First-principles data

MnP-type VS(110) surface, 8.3 Å thick film
functional: DFT-LDA
remark: doubtful: it includes the strain energy of another functional's geometry
specific surface energy: 1.87 J/m²

tetragonal Ta5W(110) surface (P4/mmm, No. 123), 4.6 Å thick film
functional: DFT (PBEsol)
specific surface energy: 2.78 J/m²

orthorhombic Lu2Te3(010) surface (Fddd, No. 70), 11.9 Å thick film
functional: DFT (PBEsol)
specific surface energy: 0.42 J/m²

orthorhombic TaRhP(010) surface (Pnma, No. 62), 5.6 Å thick film
functional: rev-vdW-DF2
remark: doubtful: it includes the strain energy of another functional's geometry
specific surface energy: 2.43 J/m²

Cu3Au-type TiIr3(111) surface, 11.1 Å thick film
functional: PET-MAD-S 1.6 (machine-learned potential)
specific surface energy: 2.78 J/m²

antifluorite Li2S (Fm-3m), (110) surface, 16.1 Å film
functional: SevenNet-0 (machine-learned potential)
specific surface energy: 0.44 J/m²

orthorhombic Mg2ZnO3(010) surface (Cmmm, No. 65), 19.1 Å thick film
functional: DFT (PBEsol)
specific surface energy: 0.89 J/m²

rhombohedral BaNiSn2(11-20) surface (R-3m, No. 166), 8.7 Å thick film
functional: r2SCAN meta-GGA
specific surface energy: 0.69 J/m²

Ga4P3Sb (I-42m), (100) surface, 14.0 Å film
functional: DFT-LDA
remark: doubtful: it includes the strain energy of another functional's geometry
specific surface energy: 1.28 J/m²

GaAl4As2Sb3 (I-4m2), (100) surface, 4.2 Å film
functional: HSE06 hybrid DFT
specific surface energy: 0.53 J/m²

monoclinic Ga4SiO8(001) surface (C2/m, No. 12), 7.5 Å thick film
functional: r2SCAN meta-GGA
specific surface energy: 1.46 J/m²

tetragonal VN(110) surface (I4_1md, No. 109), 7.5 Å thick film
functional: WC
remark: doubtful: it includes the strain energy of another functional's geometry
specific surface energy: 3.42 J/m²

hexagonal Sc3Ga(10-10) surface (P6_3/mmc, No. 194), 10.7 Å thick film
functional: vdW-DF
remark: doubtful: it includes the strain energy of another functional's geometry
specific surface energy: 1.40 J/m²

V2Ru3Ge2 (R3m), (11-20) surface, 6.2 Å film
functional: HISS
remark: doubtful: it includes the strain energy of another functional's geometry
specific surface energy: 2.59 J/m²

monoclinic MgZn2(001) surface (C2/c, No. 15), 12.1 Å thick film
functional: DFT-LDA
remark: doubtful: it includes the strain energy of another functional's geometry
specific surface energy: 0.64 J/m²

rhombohedral CsEuS2(11-20) surface (R-3m, No. 166), 4.1 Å thick film
functional: r2SCAN meta-GGA
specific surface energy: 0.44 J/m²

orthorhombic NbPtGe(001) surface (Pnma, No. 62), 11.2 Å thick film
functional: DFT (PBEsol)
specific surface energy: 2.05 J/m²

tetragonal Zr2Co2Au(100) surface (P4/mbm, No. 127), 10.3 Å thick film
functional: SevenNet-l3i5 (machine-learned potential)
specific surface energy: 1.72 J/m²

SrIrZn2 (P63/mmc), (10-10) surface, 11.2 Å film
functional: r2SCAN+D3(BJ)
remark: doubtful: it includes the strain energy of another functional's geometry
specific surface energy: 1.29 J/m²

rhombohedral La2Y3(11-20) surface (R-3m, No. 166), 7.2 Å thick film
functional: PET-OMAD-S (machine-learned potential)
specific surface energy: 0.80 J/m²

Ti2AgAl3 (P3m1), (11-20) surface, 5.8 Å film
functional: HSE12s
remark: doubtful: it includes the strain energy of another functional's geometry
specific surface energy: 1.42 J/m²

bcc Sr(111) surface, 5.4 Å thick film
functional: WC
specific surface energy: 0.63 J/m²

tetragonal AgZn2GaS4(100) surface (I-42m, No. 121), 13.7 Å thick film
functional: r2SCAN+D4
remark: doubtful: it includes the strain energy of another functional's geometry
specific surface energy: 0.90 J/m²

rhombohedral Pt2PdGe4(11-20) surface (R-3m, No. 166), 9.9 Å thick film
functional: HSE06 hybrid DFT
remark: doubtful: it includes the strain energy of another functional's geometry
specific surface energy: 0.98 J/m²

Ta5Co (Cmmm), (010) surface, 6.6 Å film
functional: HSE06 hybrid DFT
remark: doubtful: it includes the strain energy of another functional's geometry
specific surface energy: 2.84 J/m²

tetragonal Ti5S4(110) surface (I4/m, No. 87), 13.2 Å thick film
functional: DFT (PBEsol)
specific surface energy: 0.74 J/m²

rhombohedral ZrTiNi2Ge2(11-20) surface (R3m, No. 160), 6.0 Å thick film
functional: N12
remark: doubtful: it includes the strain energy of another functional's geometry
specific surface energy: 2.25 J/m²

orthorhombic Au3Ag2In(100) surface (Pmmn, No. 59), 7.2 Å thick film
functional: r2SCAN meta-GGA
specific surface energy: 0.75 J/m²

monoclinic RbTlCdSe2(010) surface (C2/m, No. 12), 6.6 Å thick film
functional: PET-OMat-S+D3(BJ) (machine-learned potential)
specific surface energy: 0.39 J/m²

monoclinic Cu2HfS3(010) surface (P2_1/m, No. 11), 9.1 Å thick film
functional: DFT (PBEsol)
specific surface energy: 0.67 J/m²

tetragonal Ta4Rh(110) surface (I4/m, No. 87), 5.0 Å thick film
functional: HSE12+SOC
remark: doubtful: it includes the strain energy of another functional's geometry
specific surface energy: 3.69 J/m²

BaPdO3 (P63mc), (10-10) surface, 14.7 Å film
functional: MACE-MPA-0 (machine-learned potential)
specific surface energy: 0.50 J/m²